DFT results

Calculations on a native oxygen interstitial (O_i) in Al2Si2O7 (space group C2/c) with r2SCAN with HSE06 band edges yield a transition level above valence band (-1/-2) of 3.91 eV and a transition level below conduction band (-1/-2) of 3.28 eV.

Calculations on the hydrogen interstitial (H_i) in SrAl2Sb2O7 (space group R32) (at the allowed chemical potentials that minimize its formation energy) with r2SCAN with HSE06 band edges (remark: further charges may be stable) yield a formation energy with Fermi level in mid gap of 0.86 eV.

With r2SCAN with HSE06 band edges, we obtain for chlorine substituting for oxygen (Cl_O) in berlinite (AlPO4) (space group P3121) (6c site at fractional coordinates (0.16, 0.74, 0.78), growth optimized for forming this defect) a formation energy with Fermi level in mid gap of 1.44 eV.

With r2SCAN+rVV10, we obtain for ZnIn2F4 (space group P21/m) an energy above hull of 119 meV/atom, a cohesive energy of 3.59 eV/atom and a density of 5.35 g/cm³.

Calculations on a C15 NbCo2(110) slab (a half-occupied layer of Co termination above NbCo) with DFT (r2SCAN) yield a mean surface energy of 2.79 J/m² and a mean tensile surface stress averaged over directions of 1.8 N/m.

Calculations on a chemically disordered alloy of (Co0.25Fe0.75)2B (space group I4/mcm) with DFT (r2SCAN) yield a mixing energy of -7.1 meV/atom, an interaction parameter of -0.056 eV per shared site, a net spin moment of 1.40 μB/atom, a density of 7.63 g/cm³ and a volume above Vegard's law of -0.2 %.

Calculations on NbHSe2 (space group R3m) with hybrid DFT (HSE06) yield a calculated layer band gap of 2.93 eV.

Calculations on a Ba4Zr3S10(100) slab (space group I4/mmm) (Ba4Zr3S10 termination above Ba4Zr3S10, from the bulk band edges) with hybrid DFT (HSE06) yield an ionization energy of 5.04 eV.